- AlInZnSe2S2 in C2, No. 5: PET-OMAD-S (machine-learned potential) formation energy per atom -0.75 eV/atom
- VTa5C3 in P3m1, No. 156: HSE06 hybrid DFT (remark: doubtful: it includes the strain energy of another functional's geometry) formation energy per atom -0.73 eV/atom
- Mg5PdAl in P4/mmm: BLYP formation energy per atom -0.33 eV/atom
- Zn2Cu2MgSr in P-3m1, No. 164: r2SCAN-L formation energy per atom -0.19 eV/atom
- AlZn2Ru4Ge in P4/mmm, No. 123: GGA-PBEsol formation energy per atom -0.20 eV/atom
- ordered LiBr0.25Cl0.75 in Amm2, No. 38: GGA-PBEsol formation energy per atom -1.81 eV/atom
- LiSb3O4I2 in Amm2, No. 38: GGA-PBEsol formation energy per atom -1.29 eV/atom
- Sr2OIBr in Ima2, No. 46: GGA-PBEsol formation energy per atom -2.42 eV/atom
- CsCdInBr2Cl4 in C2: TM formation energy per atom -1.41 eV/atom
- Y2AlInI8 in P-1: DFT-LDA (remark: doubtful: it includes the strain energy of another functional's geometry) formation energy per atom -1.33 eV/atom
- In2AlSbAs2 in Cm: HSE06 hybrid DFT formation energy per atom -0.36 eV/atom
- SnAuAg4 in C2, No. 5: r2SCAN+SOC formation energy per atom -0.02 eV/atom
- HfTi2GeC4 in P3m1: RPA@r2SCAN formation energy per atom -0.07 eV/atom
- In2Ga4P3Sb3 in P3m1: HSE06 hybrid DFT (remark: doubtful: it includes the strain energy of another functional's geometry) formation energy per atom -0.25 eV/atom
- NaBC in P-6m2, No. 187: PET-OMAD-S (machine-learned potential) formation energy per atom -0.02 eV/atom
- Ca2NH in P-3m1: DFT-LDA formation energy per atom -0.97 eV/atom